compound & symmetry & case & theory & remark & result \\
\hline
CoPt & - & (001) film, about 7 Å thick, with Pd for the outermost Pt & GGA-PBEsol & - & workfunction 5.1 eV \\
MgNbIrNi & F-43m & Ru substituting for Ir, 1 in 8 & r²SCAN & - & D(E) averaged from about 0.4 eV below to about 0.4 eV above E$_{F}$ 0.805 states/eV per atom \\
monoclinic SrIn$_{2}$I$_{4}$ & C2/m, #12 & (001) facet, 16.4-Å-thick slab & HSE & - & CBM depth below vacuum 2.7 eV \\
orthorhombic Mg$_{4}$La$_{2}$IrRh & Amm2, #38 & (010) facet, 4.1-Å-thick slab & r²SCAN & - & workfunction 3.0 eV \\
trigonal PbMn$_{2}$Cl$_{6}$ & P-31m, #162 & - & r²SCAN+rVV10 & - & net magnetic moment μ 1.1 Bohr magnetons per atom \\
monoclinic SrMgZnAuGa$_{2}$ & C2/m, #12 & - & LDA & - & D(E) averaged from about 0.4 eV below to about 0.4 eV above E$_{F}$ 0.363 states/eV per atom \\
L12 TiRh$_{3}$ & - & $\mathrm{Pb_{Ti}}$ defect, 1 out of 8 & GGA-PBEsol & - & D(E) averaged from about 0.4 eV below to about 0.4 eV above E$_{F}$ 0.876 states/eV per atom \\
tetragonal Ni$_{10}$PbSiAs$_{2}$ & I4/mmm, #139 & - & GGA-PBEsol & doubtful: the cell and its end members may not have kept one structure & energy relative to the composition-weighted average of Ni$_{5}$PbAs and Ni$_{5}$SiAs in their P4/mmm forms 22.15 meV per atom \\
orthorhombic NiAl$_{2}$ & Immm, #71 & (100) facet, 4.7-Å-thick slab & HSE & doubtful: it includes the strain energy of another functional's geometry & E$_{surf}$ 1.6 J/m² \\
tetragonal Mg$_{4}$ScZn$_{5}$ & P4/mmm, #123 & (101) facet, 12.8-Å-thick slab & HSE & doubtful: it includes the strain energy of another functional's geometry & E$_{surf}$ 1.1 J/m² \\
SrHOI & P63mc & - & MACE-MPA-0 (machine-learned potential) & - & stiffness matrix element C44 4.85 GPa; Hill-averaged Poisson ratio 0.362; longitudinal wave speed c$_{L}$ in a polycrystal 3.383 km s⁻¹; v$_{t}$ (polycrystal) 1.574 km s⁻¹; θ$_{D}$ from the mean sound velocity 184.6 K \\
orthorhombic BaPb$_{3}$V$_{2}$O$_{8}$ & Amm2, #38 & - & r²SCAN & - & largest local magnetic moment (spin contribution) 0.878 Bohr magnetons \\
tetragonal Ca$_{4}$PdAg & P4/mmm, #123 & neutral $\mathrm{Ag_{Pd}}$ defect, 24-atom cell, chemical potentials of the pure elements & LDA & - & defect formation enthalpy ΔH$_{f}$ 1.2 eV \\
monoclinic NiCu$_{6}$ & C2/m, #12 & (001) facet, 7.5-Å-thick slab & r²SCAN & doubtful: it includes the strain energy of another functional's geometry & E$_{surf}$ 1.9 J/m² \\
orthorhombic Sr$_{3}$Ag$_{9}$Zn$_{2}$ & Immm, #71 & $\mathrm{Ca_{Sr}}$ defect (16-fold site), doped with 16.7% calcium & HSE & - & D(E) averaged from about 0.4 eV below to about 0.4 eV above E$_{F}$ 0.326 states/eV per atom \\
tetragonal Hf$_{2}$PdGe$_{2}$ & P4/mbm, #127 & - & HSE & - & D(E) averaged from about 0.4 eV below to about 0.4 eV above E$_{F}$ 0.285 states/eV per atom \\